First-principles data

When triclinic C12H4I4O2S4 (space group P-1, #2) is calculated with HSE06+D3(BJ), the E_form is 0.0 eV atom⁻¹. When tetragonal BaMgPb (space group P4/nmm, #129) is calculated with SCAN, the E_form is -0.7 eV atom⁻¹. We ran LDA on monoclinic Mg2CdO3 (space group P2/m, #10) and found that its E_form is -2.4 eV atom⁻¹. When monoclinic TaWPtS6 (space group Cm, #8) is calculated with rev-vdW-DF2, the E_form is -0.8 eV atom⁻¹. We ran WC on tetragonal V5MnOs4 (space group P4/mmm, #123) (remark: doubtful: it includes the strain energy of another functional's geometry) and found that its E_form is -0.3 eV atom⁻¹. We ran r²SCAN on monoclinic Al5Ga3N4As4 (space group Cm, #8) and found that its E_form is -0.3 eV atom⁻¹. We ran rVV10 on FeN3O3Br (space group P63mc) and found that its E_form is -0.4 eV atom⁻¹. When Li5PS4Cl2 (space group Amm2) is calculated with LDA (remark: doubtful: it includes the strain energy of another functional's geometry), the E_form is -1.4 eV atom⁻¹.